{"formula": "MgPdInSn", "sg": "P3m1, No. 156", "xc": "PET-MAD-S 1.6 (machine-learned potential)", "polycrystalline shear modulus in the Voigt-Reuss-Hill approximation [GPa]": 21.34, "Young's modulus E in the Hill approximation [GPa]": 57.20, "elastic stiffness coefficient c11 [GPa]": 83.16, "elastic stiffness coefficient c12 [GPa]": 44.26, "elastic stiffness coefficient c13 [GPa]": 35.30, "elastic stiffness coefficient c33 [GPa]": 154.5}
{"formula": "Sr8BaLaZn2", "sg": "I4/mmm, No. 139", "xc": "MACE-MPA-0 (machine-learned potential)", "polycrystalline shear modulus in the Voigt-Reuss-Hill approximation [GPa]": 9.63, "Young's modulus E in the Hill approximation [GPa]": 24.42, "highest zone-center phonon frequency of the computed cell [cm-1]": 108.3, "energy relative to the composition-weighted average of Sr4LaZn and Sr4BaZn in their P4/mmm forms [meV/atom]": 16.25, "VRH Poisson's ratio": 0.268, "speed of sound (longitudinal, polycrystalline) [km s⁻¹]": 2.964}
{"formula": "Ba2HfPdO6", "sg": "Fm-3m, No. 225", "xc": "BEEF-vdW", "polycrystalline shear modulus in the Voigt-Reuss-Hill approximation [GPa]": 91.35, "Young's modulus E in the Hill approximation [GPa]": 226.1, "elastic stiffness coefficient c11 [GPa]": 283.5, "elastic stiffness coefficient c12 [GPa]": 73.59, "elastic stiffness coefficient c44 [GPa]": 83.25}
{"formula": "ScPS2Se2", "sg": "C2", "xc": "PET-OMat-S+D3(BJ) (machine-learned potential)", "polycrystalline shear modulus in the Voigt-Reuss-Hill approximation [GPa]": 20.75, "Young's modulus E in the Hill approximation [GPa]": 51.06, "VRH Poisson's ratio": 0.231, "speed of sound (longitudinal, polycrystalline) [km s⁻¹]": 4.107, "polycrystalline transverse sound velocity [km s⁻¹]": 2.430, "θ_D from the mean sound velocity [K]": 279.9}
{"formula": "CsTl2InBr4", "sg": "P2/m", "xc": "DFT-PBEsol", "polycrystalline shear modulus in the Voigt-Reuss-Hill approximation [GPa]": 6.57, "Young's modulus E in the Hill approximation [GPa]": 17.63, "VRH Poisson's ratio": 0.342, "speed of sound (longitudinal, polycrystalline) [km s⁻¹]": 2.255, "polycrystalline transverse sound velocity [km s⁻¹]": 1.105}
{"formula": "Ga2Al2Bi3Sb", "sg": "C2, No. 5", "xc": "PET-MAD-S 1.6 (machine-learned potential)", "polycrystalline shear modulus in the Voigt-Reuss-Hill approximation [GPa]": 24.87, "Young's modulus E in the Hill approximation [GPa]": 63.02, "highest zone-center phonon frequency of the computed cell [cm-1]": 300.2, "energy relative to the composition-weighted average of GaAlBi2 and GaAlSb2 in their I-42d forms [meV/atom]": 3.923, "VRH Poisson's ratio": 0.267, "speed of sound (longitudinal, polycrystalline) [km s⁻¹]": 3.547}
{"formula": "Ni6BiSb", "sg": "Cmmm, No. 65", "xc": "MACE-MPA-0 (machine-learned potential)", "polycrystalline shear modulus in the Voigt-Reuss-Hill approximation [GPa]": 48.20, "Young's modulus E in the Hill approximation [GPa]": 130.2, "highest zone-center phonon frequency of the computed cell [cm-1]": 215.0, "energy relative to the composition-weighted average of Ni3Sb and Ni3Bi in their I4/mmm forms [meV/atom]": 0.652, "VRH Poisson's ratio": 0.350, "speed of sound (longitudinal, polycrystalline) [km s⁻¹]": 4.436}
{"formula": "GaAlTe2", "sg": "P-6m2", "xc": "DFT (LDA)", "polycrystalline shear modulus in the Voigt-Reuss-Hill approximation [GPa]": 17.20, "Young's modulus E in the Hill approximation [GPa]": 42.56, "elastic stiffness coefficient c11 [GPa]": 76.96, "elastic stiffness coefficient c12 [GPa]": 21.91, "elastic stiffness coefficient c13 [GPa]": 11.18}
{"formula": "AgSbO2", "sg": "C2/c, No. 15", "xc": "vdW-DF2", "remark": "doubtful: the cell is unstable against strain in DFT", "polycrystalline shear modulus in the Voigt-Reuss-Hill approximation [GPa]": 10.56, "Young's modulus E in the Hill approximation [GPa]": 27.98, "VRH Poisson's ratio": 0.325, "speed of sound (longitudinal, polycrystalline) [km s⁻¹]": 2.714, "polycrystalline transverse sound velocity [km s⁻¹]": 1.382, "θ_D from the mean sound velocity [K]": 170.9}
{"formula": "MgIn3O", "sg": "Pm-3m, No. 221", "xc": "MACE-MPA-0 (machine-learned potential)", "polycrystalline shear modulus in the Voigt-Reuss-Hill approximation [GPa]": 10.69, "Young's modulus E in the Hill approximation [GPa]": 27.72, "elastic stiffness coefficient c11 [GPa]": 61.02, "elastic stiffness coefficient c12 [GPa]": 3.58, "elastic stiffness coefficient c44 [GPa]": 4.70, "VRH Poisson's ratio": 0.297}
{"formula": "Mg3Cu2Sn", "sg": "P4/mmm, No. 123", "xc": "PET-OMAD-S (machine-learned potential)", "polycrystalline shear modulus in the Voigt-Reuss-Hill approximation [GPa]": 20.40, "Young's modulus E in the Hill approximation [GPa]": 54.83, "elastic stiffness coefficient c11 [GPa]": 85.95, "elastic stiffness coefficient c12 [GPa]": 45.22, "elastic stiffness coefficient c13 [GPa]": 47.10, "elastic stiffness coefficient c33 [GPa]": 76.19}
{"formula": "TiNbCu2", "sg": "P4/mmm, No. 123", "xc": "PET-OMAD-S (machine-learned potential)", "polycrystalline shear modulus in the Voigt-Reuss-Hill approximation [GPa]": 50.33, "Young's modulus E in the Hill approximation [GPa]": 135.6, "elastic stiffness coefficient c11 [GPa]": 186.3, "elastic stiffness coefficient c12 [GPa]": 122.2, "elastic stiffness coefficient c13 [GPa]": 122.5, "elastic stiffness coefficient c33 [GPa]": 226.9}